formula; system; theory; remark; ⁷⁵As isotropic hfcc [MHz]; ⁷⁵As anisotropic hyperfine constant b (A∥ = a + 2b) [MHz]
cubic GaAs; vanadium substitutional on gallium, charge -1, spin 3/2, about C3v symmetry, nucleus: As with 3 Ga at 2.42 to 2.44 Å and 1 V at 2.51 Å, 2.51 Å from the atom with the most spin, mean of 3 alike; DD-PBE0 on HSE06 geometries; the isotropic part lacks core polarization; -41.7; -3.40